First-principles data

1. La2LiLu5Pd4 (P4/mmm): r2SCAN meta-GGA volume 23.9 Å³/atom